DFT results

FeY2Ge4O12 (P-1, no. 2) by PBE+U => lattice parameter a 5.023 Å, b-axis lattice constant 7.208 Å, unit-cell parameter c 8.138 Å
rutile ruthenium(IV) oxide, at 3 GPa by DFT (PBEsol) => lattice parameter a 4.447 Å, unit-cell parameter c 3.089 Å, ρ_calc 7.236 g/cm^3, mean nearest-neighbour (NN) spacing 1.925 Å, shortest Ru nearest-neighbour distance 1.925 Å, d_max from Ru to its first coordination shell 1.968 Å [observed: RuO2 (P42/mnm) at ambient pressure: density = 7 g/cm³; RuO2 (tetragonal, P42/mnm) at ambient pressure: a = 4.51, c = 3.11 Å]
ordered Zr0.5Ti0.5Se2 (P2/m, no. 10), (100)-plane biaxial strain: -1.2% by r2SCAN+D3(BJ) => lattice parameter a 6.122 Å, b-axis lattice constant 3.627 Å, unit-cell parameter c 6.284 Å, ρ_calc 5.415 g/cm^3, mean nearest-neighbour (NN) spacing 2.582 Å, shortest Zr nearest-neighbour distance 2.657 Å
Zn4CdMg3O8 (Pm, no. 6), (001)-plane biaxial strain: +1.5% by DFT (PBE) => lattice parameter a 5.860 Å, b-axis lattice constant 3.384 Å, unit-cell parameter c 10.50 Å, ρ_calc 4.586 g/cm^3, mean nearest-neighbour (NN) spacing 2.012 Å, shortest Mg nearest-neighbour distance 1.945 Å
SnHfSr3O7 (I4mm, no. 107), (001)-plane biaxial strain: +2.25% by DFT (PBEsol) => lattice parameter a 4.175 Å, unit-cell parameter c 20.38 Å, ρ_calc 6.281 g/cm^3, mean nearest-neighbour (NN) spacing 2.172 Å, shortest Sr nearest-neighbour distance 2.362 Å, d_max from Sr to its first coordination shell 2.952 Å
WTiS3Se (P3m1) by rev-vdW-DF2 => lattice parameter a 3.315 Å, unit-cell parameter c 11.95 Å, ρ_calc 5.942 g/cm^3, mean nearest-neighbour (NN) spacing 2.443 Å, shortest S nearest-neighbour distance 2.408 Å, d_max from S to its first coordination shell 2.429 Å
Ti6Co16Si7 (Fm-3m) by DFT (PBE) => lattice parameter a 11.10 Å [observed: a = 11.201 Å (Mg6Cu16Si7 type)]
CdSnO3 (cadmium metastannate) (R32, no. 155) by DFT (PBEsol) => lattice parameter a 5.581 Å, unit-cell parameter c 14.42 Å, ρ_calc 7.151 g/cm^3, mean nearest-neighbour (NN) spacing 2.115 Å [observed: CdSnO3 (perovskite type, Pnma): density = 7.615 g/cm³ (X-ray cell volume)]
NbZrHf2O8 (Pmm2, no. 25), [100] axis strained uniaxially by +2% by DFT (PBEsol) => lattice parameter a 3.627 Å, b-axis lattice constant 3.517 Å, unit-cell parameter c 10.18 Å, ρ_calc 8.560 g/cm^3, mean nearest-neighbour (NN) spacing 2.057 Å, shortest Zr nearest-neighbour distance 2.063 Å
wurtzite indium(III) nitride (P63mc, no. 186), [0001] axis strained uniaxially by -1.5% by DFT (PBEsol) => lattice parameter a 3.547 Å, unit-cell parameter c 5.621 Å, ρ_calc 6.986 g/cm^3, mean nearest-neighbour (NN) spacing 2.150 Å, shortest N nearest-neighbour distance 2.150 Å, d_max from N to its first coordination shell 2.155 Å [observed: unstrained InN (hexagonal, P63mc): a = 3.54, c = 5.705 Å, density = 6.88 g/cm³ (298 K)]
FeKTe2 (C2/c, no. 15) by DFT (PBE) => lattice parameter a 7.800 Å, b-axis lattice constant 12.70 Å, unit-cell parameter c 5.933 Å, ρ_calc 4.299 g/cm^3, mean nearest-neighbour (NN) spacing 2.810 Å, conventional unit-cell parameter β 113.0 °
GaInNSb (R3m, no. 160), [0001] axis strained uniaxially by -0.8% by DFT (PBEsol) => lattice parameter a 3.886 Å, unit-cell parameter c 19.61 Å, ρ_calc 6.221 g/cm^3, mean nearest-neighbour (NN) spacing 2.180 Å, shortest Sb nearest-neighbour distance 2.561 Å, d_max from Sb to its first coordination shell 2.844 Å
ordered W0.5Mo0.5Se2 (P-3m1, no. 164) by PBE+D3(BJ) => lattice parameter a 3.277 Å, unit-cell parameter c 25.50 Å, ρ_calc 8.341 g/cm^3, mean nearest-neighbour (NN) spacing 2.530 Å
GaIn2N3 (Cmc21, no. 36) by DFT (PBE) => lattice parameter a 10.39 Å, b-axis lattice constant 5.994 Å, unit-cell parameter c 5.581 Å, ρ_calc 6.523 g/cm^3, mean nearest-neighbour (NN) spacing 2.043 Å
cubic strontium stannate by DFT (PBEsol) => lattice parameter a 4.066 Å, ρ_calc 6.284 g/cm^3, mean nearest-neighbour (NN) spacing 2.201 Å [observed: SrSnO3 (perovskite, Pnma): density = 6.434 g/cm³ (from unit-cell volume)]
CuZnF3 (Cmcm), at 16 GPa by DFT (PBE) => lattice parameter a 3.049 Å, b-axis lattice constant 9.102 Å, unit-cell parameter c 7.251 Å, ρ_calc 6.136 g/cm^3, mean nearest-neighbour (NN) spacing 2.044 Å